{"formula": "rutile SnO2", "sg": "P42/mnm", "case": "(001) surface, 8.0 Å film", "xc": "DFT-r2SCAN", "ionization energy [eV]": 6.7, "lab value": "SnO2 (P42/mnm): ionisation energy = 8.6 eV"}
{"formula": "(1 0 1) tetragonal SrFe2As2 surface", "sg": "I4/mmm, No. 139", "case": "film 3.8 angstroms in thickness", "xc": "DFT-PBE", "remark": "doubtful", "ionization energy [eV]": 4.4}
{"formula": "GeSe", "case": "sheet", "xc": "DFT-PBEsol", "ionization energy [eV]": 4.3}
{"formula": "(1 0 0) orthorhombic GaAl2AsSb2 surface", "sg": "Imm2, No. 44", "case": "film 6.4 angstroms in thickness", "xc": "DFT-PBEsol", "ionization energy [eV]": 5.0}